Computed values

crystal  theory  calculated band gap [eV]
anosovite-type N5Ta3  GW (G₀W₀@r2SCAN)  2.19